[transition-state theory on optB88-vdW//r2SCAN+rVV10 (no better than guessing on published processes)] bare Ru(0001) versus methylated amorphous SiO2 (a model of SiOCH), with 2.8 Si-CH3 and 1.4 OH per nm², initial uptake of tricarbonyl(trimethylenemethane)ruthenium after the inhibitor acetic acid (100 Pa; a full layer wherever it stays), precursor at 10 Pa (remark: r2SCAN+rVV10 missed its lab check on sticking probabilities; first steps on ideal surfaces, not a film's selectivity; one patch of a glass that a learned potential made; the slab may have a lower form; this approach missed its lab check on selectivity; uptake on Ru(0001) is rough; uptake on SiOCH may be too high): log10 of the uptake rate ratio of Ru(0001) to SiOCH at 150 °C = -9.4, log10 of the uptake rate ratio of Ru(0001) to SiOCH at 250 °C = -7.7, log10 of the uptake rate ratio of Ru(0001) to SiOCH at 350 °C = -6.6